DFT results

Q: What does LDA give for the (100) surface of Sn2CGe (Pmn21) (5.8 Å film) (remark: doubtful: it includes the strain energy of another functional's geometry)?
A: The γ_surf is 1.06 J/m2.

Task: estimate the PBE result for a neutral Na vacancy defect (v_Na) in rocksalt sodium chloride (32-atom cell, Na-rich) (remark: doubtful: it includes the strain energy of another functional's geometry).
Answer: defect formation enthalpy ΔH_f 4.95 eV

Q: What does PBEsol give for the (110) surface of Cs2NiO2 (I4/mmm) (6.2 Å film)?
A: The largest atomic spin magnetic moment is 1.193 μB.

Task: estimate the PBE+D3 result for an atomically thin sheet of ordered InSe0.5S0.5 (R3m) (2 layers).
Answer: hole conductivity effective mass (directional harmonic mean) 2.708 m_0

Q: What does PBE give for a (110)-oriented HfTi2Fe surface (P4/mmm) (8.4 Å film) (remark: doubtful)?
A: The E_vac − E_F is 4.08 eV.

Q: What does LDA give for Sn substituting for In (Sn_In) in ordered In0.25Ga0.25Al0.5P (P-42m) (1 in 4)?
A: The substitutional energy is 1.22 eV.

Task: estimate the PBE result for a (001)-oriented Li2MnCoAs2 surface (P-4m2) (6.2 Å film) (remark: doubtful).
Answer: E_vac − E_F 2.87 eV

Task: estimate the MACE-MPA-0 (machine-learned potential) result for Nb2WMo2 (Fmm2).
Answer: ΔE_f -0.04 eV/atom

Task: estimate the LDA+U result for a (100)-oriented ordered Mg0.5Zn0.5F2 surface (Cmmm) (13.4 Å film) (remark: doubtful: it includes the strain energy of another functional's geometry).
Answer: γ_surf 0.76 J/m2

Q: What does PBE+D3(BJ) give for P substituting for Se (site 1 of 4) in In3GaSe4 (P3m1) (1 in 16) (remark: doubtful: the moment doesn't fit the electron count, so bands are partly filled on this k-mesh)?
A: The net spin magnetization integrated over the cell is 0.555 μB and the largest atomic spin magnetic moment is 0.062 μB.

Q: What does r2SCAN+rVV10 give for Hf3C2N (C2/m)?
A: The DOS near E_F (about ±0.4 eV) is 0.173 states/eV per atom.

Task: estimate the r2SCAN result for Re substituting for Ta in Hf3TaSe7Te (P3m1) (1 in 4) (remark: doubtful: it includes the strain energy of another functional's geometry).
Answer: substitutional energy 1.36 eV

Q: What does PBEsol give for a (001)-oriented Ti4VN5 surface (Immm) (14.8 Å film)?
A: The calculated E_gap is 0.00 eV.

Task: estimate the PBE result for a neutral Zr-on-Ti antisite (site 1 of 3) in ZrTi5N6 (C2/m) (24-atom cell).
Answer: DOS near E_F (about ±0.4 eV) 0.402 states/eV per atom

Task: estimate the LDA result for BaCd (Pm-3m).
Answer: DOS near E_F (about ±0.4 eV) 0.761 states/eV per atom

Task: estimate the PBE result for a (010)-oriented orthorhombic barium chloride surface (4.7 Å film).
Answer: γ_surf 0.12 J/m2